Compound & Symmetry & System & Theory & Remark & Theoretical bandgap [eV] & observed \\
\hline
orthorhombic Ti-Co compound TiCo & Pnma, #62 & (100) slab, t$_{film}$ = 5.2 Å & r2SCAN+rVV10 & - & 0.00 & bulk TiCo (Pm-3m): band gap = 0 eV (a metal, no gap) \\
tetragonal Nb$_{4}$SiBi$_{2}$ & I4/mcm, #140 & - & HSE06 hybrid DFT & - & 0.00 & - \\
SrMgGa & Pnma & - & HSEsol & - & 0.00 & - \\
tetragonal RaPo$_{3}$ & P4/mbm, #127 & - & HSE06 hybrid DFT & doubtful: the k-points may have missed a band edge, or a crossing of bands & 1.16 & - \\
hexagonal Ti-Cu-Ga compound TiCuGa & P$\bar{6}$2m, #189 & - & HSE06 hybrid DFT & - & 0.00 & - \\
hexagonal Ru-Rh-Ni compound Ru$_{4}$Rh$_{3}$Ni & P$\bar{6}$m2, #187 & (11$\bar{2}$0) slab, t$_{film}$ = 4.0 Å & DFT (PBEsol) & - & 0.00 & - \\
CsPtF$_{6}$ (cesium platinum fluoride) & - & (11$\bar{2}$0)-cut slab, ≈8-Å-thick layer, indices in the ordered crystal's lattice basis & r2SCAN meta-GGA & - & 0.00 & - \\
monoclinic InGa$_{5}$Te$_{4}$S$_{2}$ & Cm, #8 & two-dimensional (2D) nanosheet, 2-layer slab & r2SCAN+D3(BJ) & - & 1.58 & - \\
tetragonal Zr-Au-Ag compound Zr$_{2}$AuAg & I4/mmm, #139 & (100) slab, t$_{film}$ = 10.6 Å & WC & - & 0.00 & - \\
orthorhombic Sr-Ca-Au compound Sr$_{2}$CaAu & Pnma, #62 & (010) slab, t$_{film}$ = 20.6 Å & r2SCAN+SOC & - & 0.00 & - \\
1T-tantalum(IV) sulfide & P$\bar{3}$m1, #164 & two-dimensional (2D) nanosheet, 5-layer slab & rev-vdW-DF2 & - & 0.00 & - \\
monoclinic pentamagnesium digallide (Mg$_{5}$Ga$_{2}$) & C2/c, #15 & (001) slab, t$_{film}$ = 9.1 Å & HSE06 hybrid DFT & - & 0.00 & - \\
monoclinic Mg-Pt compound Mg$_{3}$Pt$_{7}$ & C2/m, #12 & (100) slab, t$_{film}$ = 6.9 Å & DFT (PBEsol) & - & 0.00 & - \\
trigonal Mg-Pd-Cu compound MgPd$_{3}$Cu$_{2}$ & P$\bar{3}$m1, #164 & (10$\bar{1}$0) slab, t$_{film}$ = 11.1 Å & HSE06 hybrid DFT & - & 0.00 & - \\
tetragonal K$_{2}$NiCl$_{4}$ (potassium nickel chloride) & I4/mmm, #139 & - & HSE06 hybrid DFT & - & 3.09 & - \\
orthorhombic bismuth indate (BiInO$_{3}$) & Pnma, #62 & - & HSE06@PBE & - & 3.62 & - \\